Calculated properties

crystal  space group  system  theory  remark  result
aqueous [Co(C3H4N2)(OH)(H2O)4]⁺  -  octahedral, quartet, ligand bound by 1 ring N, protonated at ring N; ligand, in any protonation state: pyrazole  ωB97M-V/SMD//B3LYP-D4 with no outer waters  -  partial charge on Co from IAO population analysis 1.39 e; intrinsic atomic orbital charge on the pyrazole ligand 0.07 e; ⟨q_IAO⟩ of the H₂O ligands 0.08 e; partial charge on the hydroxide ligand from intrinsic atomic orbital analysis -0.76 e; q_IAO(most positive H) 0.430 e; spin density condensed to the cobalt atom 2.77
the aqueous oxidation of the Ge-Ge bond of GeF3-GeH3 (a cluster model of germanium) by H2O2  -  3 further explicit waters, etchant at 1 mol/L, multistep oxidation  ωB97M-V/C-PCM//B3LYP-D4  this method missed its lab check  ΔG_PC relative to isolated reactants (T = 25 °C) -373.8 kJ/mol
wurtzite ZnO with Se on 8.33% of the anion sites  -  stress-free, Zn48O44Se4 cell  r2SCAN  not checked against measurements  c-axis longitudinal speed of sound under open-circuit conditions 6.31 km s⁻¹
gaseous Ir(SiH3)Cl2  -  -  PBE0-D3(BJ)//ωB97X-D3(BJ)  the singlet is spin-contaminated, so the true gap may be twice this; strong spin-orbit coupling is left out  energy of the singlet state with respect to the triplet state 21.8 kJ/mol
surface dissociation step SiH3Cl* + * → SiH3* + Cl* on Co/Si-terminated CoSi2(110)  -  -  rev-vdW-DF2  it probably has a faster way to split  Si–Cl distance in the transition state, breaking bond 2.19 Å; magnitude of the imaginary vibrational wavenumber at the saddle point, slab kept rigid 144 cm-1; net Bader charge of the adsorbate at the transition state -0.12 e; ZPVE correction to the forward barrier height -0.04 eV
bare Ir(111)  -  reaction Ti(NMe2)3* → Ti(NMe2)2* + NMe2* (further dissociation; following Ti(NMe2)4 → Ti(NMe2)3* + NMe2*; the grafted Ti is bonded to three Ir of the surface), 1.02 nm² cell  RPBE//r2SCAN+rVV10  not checked against measurements  activation energy barrier (E_a) 0.81 eV; activation energy for the back reaction 0.24 eV
MoSi2  I4/mmm  randomly placed Si atoms on Mo sites, 3.2 per 100 lattice sites, or 10% of the Mo sites  PBEsol  -  typical Mo–Mo NN distance 3.18 Å; typical shortest Mo–Si distance for each Mo atom 2.58 Å; typical Si–Si NN distance 2.57 Å
a-Si3N4 with an areal density of 4.3 per nm² for NH2 and 4.3 per nm² for NH  -  reaction N-H* + MoO2(acac)2 → N-MoO2(acac)* + Hacac (MoO2(acac)2 = bis(acetylacetonato)dioxomolybdenum) at a full inhibitor layer of acetylacetone (enol) (bound by Hacac + NH2* → C5H7O2* + NH3; 3.4 per nm²), less one molecule per cell,, in-plane cell area 1.16 nm², pressure of the gas 10 Pa  transition-state theory on HSE06-D3(BJ)//r2SCAN+rVV10  not checked against measurements; its edge-sharing tetrahedra may be unusually reactive; one patch of a glass that a learned potential made; the slab has a lower form; with estimated vibrations  log10(k_rev/s⁻¹) at 250 °C 3.2; log10 of the reactive sticking coefficient at 250 °C -17.9